Calculated properties

When Sr4Ti3O10 [I4/mmm, #139] (-0.5% biaxial strain in the (001) plane) is calculated with r²SCAN+D3(BJ), the static permittivity is 117.6. In the lab, unstrained Sr4Ti3O10 (I4/mmm) shows a static permittivity of 76.1 (ceramic, at 2.2 GHz).
When Ca3SiO5 (C3S) [P-43m, #215] is calculated with PBEsol, the static permittivity is 10.7.
When SrBi2O6 [P-31m] (at 3 GPa) is calculated with PBEsol, the static permittivity is 11.4.
When YWN3 [P21/m] is calculated with PBEsol, the static permittivity is 19.6.